We ran DFT (PBEsol) on Hf1 Si1 Ti1 (P4/nmm, no. 129) and found that its c33 is 312.7 GPa, its c44 is 95.18 GPa, its orientationally averaged unscreened plasma frequency is 3.859 eV, its ωp (basal plane) is 4.166 eV, its unscreened plasma frequency along c is 3.154 eV and its directionally averaged resistivity–mean free path product is 11.85 10⁻¹⁶ Ω m².

We ran optB88-vdW on TaRh2Ni (P4/mmm) and found that its DOS within ~0.2 eV of EF is 0.874 states/eV per atom and its mean Fermi speed is 2.698 10⁵ m/s.

When Bi1 Pb2 Sr1 (P4/mmm, no. 123) is calculated with LDA (VWN), the calculated VBM–CBM gap is 0.0 eV.

We ran r²SCAN+D3(BJ) on Nb1 Pt2 S6 Se2 Ta1 (Cm, no. 8) and found that its ρ_calc is 7.174 g/cm3, its mean nearest-neighbor separation is 2.416 Å, its a-axis length is 11.41 Å, its unit cell dimension b is 6.955 Å, its lattice parameter c is 8.172 Å and its cell angle beta (conventional cell) is 133.6 °.